| Formula | Space group | System | Method | Remark | Result |
|---|---|---|---|---|---|
| polar orthorhombic HfO<sub>2</sub> with Ce substituting for 12.5% of the cations | - | (111) film at +2% biaxial strain, one quasi-random Hf28Ce4O64 cell, uniform polarization reversal through the tetragonal structure | DFT-LDA | not checked against measurements | transition-state energy for polarization switching, relative to the initial polar state 38.6 meV per formula unit; energy difference between the reversed and initial states at fixed dopant positions -2.8 meV per formula unit; ferroelectric polarization P<sub>s</sub> along c, half of the total reversal 2P_s 46.2 μC cm⁻² |
| TiN | Fm-3m | antimony diffusion by exchange with a vacancy, on N's site, paired with a vacancy of N, rich limits set by the pure elements or spontaneous vacancies, ignoring other compounds | PBEsol on r2SCAN geometries | the same calculation in r2SCAN missed its lab check; diffusion in real samples may be far faster | Q with thermal equilibrium vacancies (Ti-rich limit) 2.84 eV; Q with thermal equilibrium vacancies (N-rich limit) 5.38 eV |
| metal-to-metal interface of bcc Mo(001) with an interfacial O dose of 45.3 × 10¹⁴ at/cm² | - | listed from the bottom up, close-packed rows parallel | r2SCAN meta-GGA | an idealized interface; a lower electronic state may exist; a lower structure may exist | Bader charge transfer per unit area, O (positive when the O donates electrons) -50.5 e/nm² |
| freestanding (011)-oriented monoclinic Hf<sub>0.5</sub>Zr<sub>0.5</sub>O<sub>2</sub> (P21/c) thin film with a thickness of 8 cation layers | - | Hf and Zr in alternate planes, with 3 × (O added as a peroxide) on each face per 38 Å² cell | r2SCAN+rVV10 | not checked against measurements | mean bond length of peroxide O bound to 3 cations (at the face with the higher vacuum level) 2.26 Å; mean Bader charge of peroxide O bound to 3 cations (at the face with the higher vacuum level) -0.77 e |
| wurtzite ZnO | P63mc | Cu on Zn's site next to Mg on Zn's site, charge 0, spin 1/2, about C1 symmetry, nucleus: Zn with 4 O at 1.96 to 1.99 Å, 3.17 Å from the atom with the most spin | DD-PBE0 on HSE06 geometries | the isotropic part lacks core polarization | isotropic hyperfine coupling constant of ⁶⁷Zn -2.01 MHz; b(⁶⁷Zn) (hyperfine convention A∥ = a + 2b) -0.21 MHz |
| Ir(100)-mediated conversion of Ir(cyclo[C(CH<sub>2</sub>)CHCHCHCH])(1,3-CHD)* to Ir(1,3-CHD)* and cyclo[C(CH<sub>2</sub>)CHCHCHCH]* | - | chd: 1,3-cyclohexadiene | RPBE//rev-vdW-DF2 | an adsorbate's ring lies on the surface, and has nearly left its metal; the barrier may be far too high, as the path may not begin at the reactant's lowest pose | E<sub>TS</sub> − E<sub>IS</sub>, with the adsorbed reactant as initial state 1.32 eV |
| one Se atom + pristine 1L-MoS<sub>2</sub> (1H phase, no substrate) | - | - | transition-state theory on r2SCAN+rVV10 | not checked against measurements; bonds of the sheet break open; the guest pulls one of the sheet's atoms from its place; the atom probably desorbs more easily than it passes; rough, by a factor of ten or more; no tunnelling | common logarithm of the rate per second of passage over the barrier through the sheet, from where it lands, at 25 °C -106.1; log10 k₀ (s⁻¹) for barrier crossing through the sheet from the landing site at 25 °C 11.4; common logarithm of the rate per second of passage over the barrier through the sheet, from where it lands, at 400 °C -40.6; log10 k₀ (s⁻¹) for barrier crossing through the sheet from the landing site at 400 °C 11.4 |
| amorphous oxide of In and Zn in the atomic ratio 1:3 | - | Zn atom (bonded to 4 O at 1.94 to 2.10 Å) (the higher in coupling of 2 such), defect-free, quenched sample 5 | LAK on r2SCAN geometries | such values missed their lab check; a learned potential made the glass | electric quadrupole interaction constant C_Q(⁶⁷Zn) -20.0 MHz |